- amorphous In-Zn mixed oxide with a molar In-to-Zn ratio of 2:1, In atom (bonded to 6 O; 3.82 Å from the defect) at an O vacancy (charge 0; the missing O was bonded to 2 In and 1 Zn; nearest metals In at 1.5 Å, In at 1.9 Å, Zn at 2.1 Å, Zn at 3.6 Å and In at 3.6 Å): DFT (r2SCAN) (remark: not checked against measurements; a learned potential made the glass; includes a lasting rearrangement of the glass; with the core hole its sign may differ) initial-state In 1s core-level binding energy shift relative to the In average in the defect-free film 0.40 eV, initial-state ΔBE(In 1s) vs. the same atom without the defect -0.07 eV
- amorphous phase of In-Ga-Zn-O with 1:1:2 cation stoichiometry, In atom (bonded to 4 O and 1 H; to 4 O without the defect; 2.15 Å from the defect) at an O vacancy with one H 2.2 Å away (charge -1; as H on metal; the missing O was bonded to 2 Ga and 1 Zn; the metals nearest to the vacant site are Ga at 1.6 Å, Zn at 1.7 Å, Ga at 2.7 Å, Zn at 3.1 Å and Zn at 3.2 Å): DFT (r2SCAN) (remark: not checked against measurements; a learned potential made the glass; metals trap two of the electrons, and in HSE06 such forms are almost never as stable as charge +1; includes a lasting rearrangement of the glass; without the cell's charged background, about 0.2 eV higher per unit of positive charge; with the core hole its sign may differ) initial-state In 1s core-level binding energy shift relative to the In average in the defect-free film 0.26 eV, initial-state ΔBE(In 1s) vs. the same atom without the defect -0.18 eV
- amorphous In-Ga-Zn oxide (In:Ga:Zn = 5:1:3), In atom (bonded to 5 O; to 6 O without the defect; 2.05 Å from the defect) at an O vacancy (charge 0; the missing O was bonded to 2 In and 2 Zn; nearest metals Zn at 1.5 Å, In at 1.9 Å, In at 2.0 Å, Zn at 2.9 Å and Zn at 3.5 Å): DFT (r2SCAN) (remark: not checked against measurements; a learned potential made the glass; the structure isn't a minimum in HSE06; with the core hole its sign may differ) initial-state In 1s core-level binding energy shift relative to the In average in the defect-free film 0.23 eV, initial-state ΔBE(In 1s) vs. the same atom without the defect 0.44 eV
- amorphous In-Zn mixed oxide with a molar In-to-Zn ratio of 1:1, In atom (bonded to 5 O; 2.09 Å from the defect) at an O vacancy (charge +2; the missing O was bonded to 1 In and 2 Zn; nearest metals Zn at 2.0 Å, In at 2.1 Å, Zn at 2.4 Å, Zn at 3.4 Å and Zn at 3.4 Å): DFT (r2SCAN) (remark: not checked against measurements; a learned potential made the glass; includes a lasting rearrangement of the glass; without the cell's charged background, about 0.2 eV higher per unit of positive charge; with the core hole its sign may differ) initial-state In 1s core-level binding energy shift relative to the In average in the defect-free film 0.22 eV, initial-state ΔBE(In 1s) vs. the same atom without the defect 0.24 eV
- amorphous In-Ga oxide (In:Ga = 1:1), In atom (bonded to 6 O; 2.80 Å from the defect) at two interstitial H from a split H2 (charge 0; as one H on metal and a hydroxyl; the metals nearest to either H are In at 1.8 Å, Ga at 2.3 Å, In at 2.7 Å, In at 2.7 Å and In at 2.8 Å): DFT (r2SCAN) (remark: not checked against measurements; a learned potential made the glass; with the core hole its sign may differ) initial-state In 1s core-level binding energy shift relative to the In average in the defect-free film 0.12 eV, initial-state ΔBE(In 1s) vs. the same atom without the defect 0.36 eV
- amorphous In-Ga oxide (In:Ga = 3:1), In atom (neighbours O at 2.09, 2.09, 2.16, 2.20, 2.33 and 2.43 Å; nearest metal Ga at 3.33 Å), defect-free, quenched sample 7: DFT (r2SCAN) (remark: not checked against measurements; a learned potential made the glass) initial-state In 1s core-level binding energy shift relative to the In average in the defect-free film -0.08 eV
- amorphous phase of In-Ga-Zn-O with 2:3:1 cation stoichiometry, In atom (bonded to 6 O; to 5 O without the defect; 3.65 Å from the defect) at an O vacancy holding two H (charge 0; as two H on metals; the missing O was bonded to 1 In and 2 Ga; nearest metals Ga at 1.8 Å, In at 2.2 Å, Ga at 2.4 Å, Ga at 3.4 Å and Ga at 3.8 Å): DFT (r2SCAN) (remark: not checked against measurements; a learned potential made the glass; with the core hole its sign may differ) initial-state In 1s core-level binding energy shift relative to the In average in the defect-free film -0.18 eV, initial-state ΔBE(In 1s) vs. the same atom without the defect -0.17 eV
- amorphous phase of In-Ga-Zn-O with 2:1:2 cation stoichiometry, In atom (neighbours O at 2.11, 2.15, 2.23, 2.23, 2.29 and 2.36 Å; nearest metal Ga at 3.15 Å; 3.82 Å from the defect) at an O vacancy (charge +2; the missing O was bonded to 1 In, 1 Ga and 1 Zn; nearest metals Ga at 1.9 Å, Zn at 2.0 Å, In at 2.6 Å, Ga at 3.3 Å and Ga at 3.3 Å): DFT (r2SCAN) (remark: not checked against measurements; a learned potential made the glass; includes a lasting rearrangement of the glass; without the cell's charged background, about 0.2 eV higher per unit of positive charge; with the core hole its sign may differ) initial-state In 1s core-level binding energy shift relative to the In average in the defect-free film 0.38 eV, initial-state ΔBE(In 1s) vs. the same atom without the defect 0.44 eV
- amorphous In-Zn mixed oxide with a molar In-to-Zn ratio of 1:3, In atom (bonded to 6 O; 3.24 Å from the defect) at an O vacancy (charge +2; the missing O was bonded to 1 In and 3 Zn; nearest metals Zn at 2.3 Å, In at 2.3 Å, Zn at 2.6 Å, Zn at 2.7 Å and Zn at 2.7 Å): DFT (r2SCAN) (remark: not checked against measurements; a learned potential made the glass; without the cell's charged background, about 0.2 eV higher per unit of positive charge; with the core hole its sign may differ) initial-state In 1s core-level binding energy shift relative to the In average in the defect-free film 0.10 eV, initial-state ΔBE(In 1s) vs. the same atom without the defect 0.04 eV
- amorphous phase of In-Ga-Zn-O with 2:1:3 cation stoichiometry, In atom (bonded to 5 O and 1 H; to 6 O without the defect; 2.03 Å from the defect) at an O vacancy holding two H (charge +2; as one H on metal and a hydroxyl; the missing O was bonded to 3 In and 1 Zn; nearest metals In at 2.1 Å, In at 2.1 Å, Zn at 2.5 Å, In at 2.6 Å and Zn at 3.2 Å): DFT (r2SCAN) (remark: not checked against measurements; a learned potential made the glass; without the cell's charged background, about 0.2 eV higher per unit of positive charge; with the core hole its sign may differ) initial-state In 1s core-level binding energy shift relative to the In average in the defect-free film 0.35 eV, initial-state ΔBE(In 1s) vs. the same atom without the defect 0.22 eV
- amorphous In-Ga-Zn oxide (In:Ga:Zn = 2:1:1), In atom (bonded to 6 O; 3.38 Å from the defect) at an O vacancy (charge +2; the missing O was bonded to 2 In and 1 Ga; nearest metals In at 2.0 Å, In at 2.3 Å, Ga at 2.5 Å, In at 3.1 Å and In at 3.4 Å): DFT (r2SCAN) (remark: not checked against measurements; a learned potential made the glass; includes a lasting rearrangement of the glass; without the cell's charged background, about 0.2 eV higher per unit of positive charge; with the core hole its sign may differ) initial-state In 1s core-level binding energy shift relative to the In average in the defect-free film 0.14 eV, initial-state ΔBE(In 1s) vs. the same atom without the defect -0.11 eV
- amorphous In-Ga-Zn oxide (In:Ga:Zn = 4:1:1), In atom (bonded to 6 O; 3.63 Å from the defect) at an O vacancy holding two H (charge 0; as two H on metals; the missing O was bonded to 4 In; nearest metals In at 2.1 Å, In at 2.2 Å, In at 2.3 Å, In at 2.4 Å and Ga at 3.2 Å): DFT (r2SCAN) (remark: not checked against measurements; a learned potential made the glass; with the core hole its sign may differ) initial-state In 1s core-level binding energy shift relative to the In average in the defect-free film 0.35 eV, initial-state ΔBE(In 1s) vs. the same atom without the defect 0.11 eV
- amorphous In-Zn oxide (In:Zn = 1:2), In atom (bonded to 6 O; 3.38 Å from the defect) at interstitial H (charge -1; as H on metal; nearest metals Zn at 1.6 Å, Zn at 1.9 Å, In at 2.2 Å, Zn at 3.0 Å and In at 3.4 Å): DFT (r2SCAN) (remark: not checked against measurements; a learned potential made the glass; usually not the lowest form at this charge; without the cell's charged background, about 0.2 eV higher per unit of positive charge; with the core hole its sign may differ) initial-state In 1s core-level binding energy shift relative to the In average in the defect-free film -0.27 eV, initial-state ΔBE(In 1s) vs. the same atom without the defect -0.24 eV
- amorphous In-Zn mixed oxide with a molar In-to-Zn ratio of 5:1, In atom (neighbours O at 2.13, 2.17, 2.19, 2.20 and 2.37 Å; H at 1.91 Å; nearest metal Zn at 2.75 Å; 1.91 Å from the defect) at interstitial H (charge -1; as H on metal; nearest metals In at 1.9 Å, In at 1.9 Å, In at 3.2 Å, In at 3.2 Å and In at 3.5 Å): DFT (r2SCAN) (remark: not checked against measurements; a learned potential made the glass; usually not the lowest form at this charge; includes a lasting rearrangement of the glass; without the cell's charged background, about 0.2 eV higher per unit of positive charge; with the core hole its sign may differ) initial-state In 1s core-level binding energy shift relative to the In average in the defect-free film 0.25 eV, initial-state ΔBE(In 1s) vs. the same atom without the defect 0.24 eV
- amorphous In-Zn mixed oxide with a molar In-to-Zn ratio of 1:5, In atom (bonded to 5 O; 2.49 Å from the defect) at an O vacancy holding one H (charge -1; as H on metal; the missing O was bonded to 2 In and 2 Zn; nearest metals Zn at 1.8 Å, Zn at 2.0 Å, In at 2.3 Å, In at 2.7 Å and Zn at 3.4 Å): DFT (r2SCAN) (remark: not checked against measurements; a learned potential made the glass; it may ionize in a larger cell; metals trap two of the electrons, and in HSE06 such forms are almost never as stable as charge +1; without the cell's charged background, about 0.2 eV higher per unit of positive charge; with the core hole its sign may differ) initial-state In 1s core-level binding energy shift relative to the In average in the defect-free film 0.44 eV, initial-state ΔBE(In 1s) vs. the same atom without the defect 0.13 eV
- amorphous In-Ga mixed oxide with a molar In-to-Ga ratio of 2:1, In atom (bonded to 5 O; to 6 O without the defect; 2.58 Å from the defect) at an O vacancy holding one H (charge +1; as H on metal; the missing O was bonded to 2 In and 1 Ga; nearest metals Ga at 1.9 Å, In at 2.3 Å, In at 2.6 Å, In at 3.2 Å and In at 3.4 Å): DFT (r2SCAN) (remark: not checked against measurements; a learned potential made the glass; without the cell's charged background, about 0.2 eV higher per unit of positive charge; with the core hole its sign may differ) initial-state In 1s core-level binding energy shift relative to the In average in the defect-free film 0.33 eV, initial-state ΔBE(In 1s) vs. the same atom without the defect 0.26 eV
- amorphous In-Ga mixed oxide with a molar In-to-Ga ratio of 1:2, In atom (with a share of the trapped electrons; neighbours O at 2.12, 2.21, 2.23, 2.34 and 2.41 Å; nearest metal In at 2.78 Å; 2.61 Å from the defect) at interstitial H (charge -1; as a hydroxyl; nearest metals Ga at 2.4 Å, Ga at 2.6 Å, In at 2.6 Å, Ga at 2.7 Å and In at 3.0 Å): DFT (r2SCAN) (remark: not checked against measurements; a learned potential made the glass; metals trap two of the electrons, and in HSE06 such forms are almost never as stable as charge +1; without the cell's charged background, about 0.2 eV higher per unit of positive charge; with the core hole its sign may differ) initial-state In 1s core-level binding energy shift relative to the In average in the defect-free film 0.20 eV, initial-state ΔBE(In 1s) vs. the same atom without the defect 0.01 eV
- amorphous phase of In-Ga-Zn-O with 3:2:1 cation stoichiometry, In atom (bonded to 5 O; 3.76 Å from the defect) at an O vacancy (charge +2; the missing O was bonded to 3 In and 1 Ga; nearest metals In at 2.3 Å, In at 2.4 Å, Ga at 2.4 Å, In at 2.5 Å and Ga at 3.7 Å): DFT (r2SCAN) (remark: not checked against measurements; a learned potential made the glass; without the cell's charged background, about 0.2 eV higher per unit of positive charge; with the core hole its sign may differ) initial-state In 1s core-level binding energy shift relative to the In average in the defect-free film -0.07 eV, initial-state ΔBE(In 1s) vs. the same atom without the defect 0.04 eV
- In₂O₃ (amorphous), In atom (bonded to 5 O; 3.55 Å from the defect) at an O vacancy holding one H (charge +1; as H on metal; the missing O was bonded to 4 In; nearest metals In at 2.1 Å, In at 2.1 Å, In at 2.4 Å, In at 2.5 Å and In at 3.5 Å): DFT (r2SCAN) (remark: not checked against measurements; a learned potential made the glass; without the cell's charged background, about 0.2 eV higher per unit of positive charge; with the core hole its sign may differ) initial-state In 1s core-level binding energy shift relative to the In average in the defect-free film -0.06 eV, initial-state ΔBE(In 1s) vs. the same atom without the defect 0.00 eV
- amorphous phase of In-Ga-Zn-O with 1:3:6 cation stoichiometry, In atom (bonded to 5 O; 3.82 Å from the defect) at interstitial H (charge -1; as H on metal; nearest metals Zn at 1.7 Å, Zn at 1.8 Å, Zn at 1.9 Å, Zn at 2.4 Å and Ga at 3.1 Å): DFT (r2SCAN) (remark: not checked against measurements; a learned potential made the glass; usually not the lowest form at this charge; includes a lasting rearrangement of the glass; without the cell's charged background, about 0.2 eV higher per unit of positive charge; with the core hole its sign may differ) initial-state In 1s core-level binding energy shift relative to the In average in the defect-free film 0.12 eV, initial-state ΔBE(In 1s) vs. the same atom without the defect -0.14 eV
- low-density non-crystalline InGaZnO₄ (mass density 5.53 g/cm³), In atom (bonded to 5 O; 3.23 Å from the defect) at two interstitial H from a split H2 (charge 0; as one H on metal and a hydroxyl; the metals nearest to either H are Zn at 1.7 Å, Zn at 1.7 Å, Zn at 2.3 Å, Ga at 2.4 Å and Ga at 2.6 Å): DFT (r2SCAN) (remark: not checked against measurements; a learned potential made the glass; with the core hole its sign may differ) initial-state In 1s core-level binding energy shift relative to the In average in the defect-free film 0.24 eV, initial-state ΔBE(In 1s) vs. the same atom without the defect 0.33 eV
- amorphous phase of In-Ga-Zn-O with 1:4:1 cation stoichiometry, In atom (with a share of the trapped electrons; neighbours O at 2.12, 2.14 and 2.15 Å; nearest metal Ga at 2.72 Å; 3.57 Å from the defect) at interstitial H (charge -1; as a hydroxyl; nearest metals Ga at 2.5 Å, Ga at 2.5 Å, Ga at 2.7 Å, Ga at 2.9 Å and Zn at 2.9 Å): DFT (r2SCAN) (remark: not checked against measurements; a learned potential made the glass; metals trap two of the electrons, and in HSE06 such forms are almost never as stable as charge +1; includes a lasting rearrangement of the glass; without the cell's charged background, about 0.2 eV higher per unit of positive charge; with the core hole its sign may differ) initial-state In 1s core-level binding energy shift relative to the In average in the defect-free film -0.29 eV, initial-state ΔBE(In 1s) vs. the same atom without the defect -0.81 eV
- amorphous In-Ga mixed oxide with a molar In-to-Ga ratio of 1:5, In atom (bonded to 6 O; 3.44 Å from the defect) at interstitial H (charge +1; as a hydroxyl; nearest metals Ga at 2.4 Å, Ga at 2.6 Å, Ga at 2.9 Å, Ga at 2.9 Å and In at 3.1 Å): DFT (r2SCAN) (remark: not checked against measurements; a learned potential made the glass; includes a lasting rearrangement of the glass; without the cell's charged background, about 0.2 eV higher per unit of positive charge; with the core hole its sign may differ) initial-state In 1s core-level binding energy shift relative to the In average in the defect-free film -0.21 eV, initial-state ΔBE(In 1s) vs. the same atom without the defect -0.02 eV
- amorphous In-Ga-Zn oxide (In:Ga:Zn = 5:1:6), In atom (with a share of the trapped electrons; neighbours O at 2.16, 2.18 and 2.21 Å; nearest metal Zn at 3.06 Å; 2.33 Å from the defect) at an O vacancy holding two H (charge 0; as one H on metal and a hydroxyl; the missing O was bonded to 2 In and 1 Ga; nearest metals Ga at 1.9 Å, In at 2.3 Å, In at 2.5 Å, Zn at 3.2 Å and Zn at 3.8 Å): DFT (r2SCAN) (remark: not checked against measurements; a learned potential made the glass; it may ionize in a larger cell; with the core hole its sign may differ) initial-state In 1s core-level binding energy shift relative to the In average in the defect-free film -0.18 eV, initial-state ΔBE(In 1s) vs. the same atom without the defect -0.17 eV
- amorphous phase of In-Ga-Zn-O with 3:1:1 cation stoichiometry, In atom (bonded to 6 O; to 5 O without the defect; 3.85 Å from the defect) at interstitial H (charge +1; as a hydroxyl; nearest metals In at 2.3 Å, In at 2.6 Å, In at 2.7 Å, In at 2.9 Å and In at 3.3 Å): DFT (r2SCAN) (remark: not checked against measurements; a learned potential made the glass; includes a lasting rearrangement of the glass; without the cell's charged background, about 0.2 eV higher per unit of positive charge; with the core hole its sign may differ) initial-state In 1s core-level binding energy shift relative to the In average in the defect-free film -0.12 eV, initial-state ΔBE(In 1s) vs. the same atom without the defect -0.05 eV
- amorphous phase of In-Ga-Zn-O with 1:2:1 cation stoichiometry, In atom (neighbours O at 2.08, 2.16, 2.17, 2.23 and 2.27 Å; nearest metal Ga at 2.93 Å; 3.03 Å from the defect) at an O vacancy (charge +2; the missing O was bonded to 1 In, 1 Ga and 1 Zn; nearest metals Ga at 1.9 Å, Zn at 2.1 Å, In at 3.0 Å, In at 3.1 Å and In at 3.4 Å): DFT (r2SCAN) (remark: not checked against measurements; a learned potential made the glass; the structure isn't a minimum in HSE06; includes a lasting rearrangement of the glass; without the cell's charged background, about 0.2 eV higher per unit of positive charge; with the core hole its sign may differ) initial-state In 1s core-level binding energy shift relative to the In average in the defect-free film 1.19 eV, initial-state ΔBE(In 1s) vs. the same atom without the defect 0.61 eV
- amorphous phase of In-Ga-Zn-O with 10:1:1 cation stoichiometry, In atom (bonded to 5 O; 3.62 Å from the defect) at an O vacancy holding two H (charge 0; as two H on metals; the missing O was bonded to 2 Ga and 1 Zn; nearest metals Ga at 1.6 Å, Ga at 2.1 Å, Zn at 2.1 Å, Ga at 3.2 Å and In at 3.5 Å): DFT (r2SCAN) (remark: not checked against measurements; a learned potential made the glass; includes a lasting rearrangement of the glass; with the core hole its sign may differ) initial-state In 1s core-level binding energy shift relative to the In average in the defect-free film 0.13 eV, initial-state ΔBE(In 1s) vs. the same atom without the defect 0.08 eV